Simulation summary

amorphous Ga-Zn oxide (Ga:Zn = 1:5), hydroxyl's O at interstitial H (charge -1; with two electrons trapped on metals) | r2SCAN (remark: such values missed their lab check; a learned potential made the glass; some sites may ionize in a larger cell; most sites include a lasting rearrangement of the glass; most sites are probably less stable than at charge +1) | size of the quadrupole coupling C_Q of ¹⁷O (mean over 30 sites) 5.31 MHz | size of the quadrupole coupling C_Q of ¹⁷O (lowest of 30 sites) 2.66 MHz | size of the quadrupole coupling C_Q of ¹⁷O (highest of 30 sites) 7.24 MHz | scatter (1σ) of the size of the quadrupole coupling C_Q of ¹⁷O (over 30 sites) 1.12 MHz | size of the quadrupole coupling C_Q of ¹⁷O (mean over the 5 sites where it's bonded to 1 Ga and 1 Zn) 5.95 MHz | size of the quadrupole coupling C_Q of ¹⁷O (mean over the 3 sites where it's bonded to 1 Ga and 2 Zn) 5.44 MHz